DFT results

DFT (PBEsol) gives the point defect Li_Ag (site 2 of 2) in Co2AgCu2 [P3m1] (25% Li substitution) a lattice constant a of 2.566 Å, a lattice constant c of 20.92 Å, a mean distance from the doped site to its 12 nearest neighbours of 2.619 Å and a change in volume per atom of -1.856 %.

DFT (PBEsol) gives Co3AgCu2 [P3m1] a density of states within about 0.2 eV of the Fermi level of 0.728 states/eV per atom, a spin polarisation near the Fermi level of -55.89 %, a shear modulus (Hill average) of 74.74 GPa, a Young's modulus (Hill average) of 197.0 GPa, an elastic constant C11 of 318.9 GPa and an elastic constant C12 of 137.9 GPa.

PET-OMat-S (machine-learned potential) predicts that a neutral Nb-on-W antisite in NbWMn4 [F-43m] (24-atom cell, from the pure elements) has a formation energy of -0.22 eV.

DFT (PBEsol) gives Ge3SeTe2 [P3m1] (remark: without LO-TO splitting) a highest zone-center phonon of 184 cm⁻¹.